At the r²SCAN+rVV10 level, a tetragonal MgSiAs2(101)/tetragonal CdSiAs2(101) heterostructure, coincidence cell 3 (remark: not checked against measurements) shows a valence band lineup (film measured from the substrate) of -0.36 eV and a conduction band lineup (film measured from the substrate) of -0.03 eV.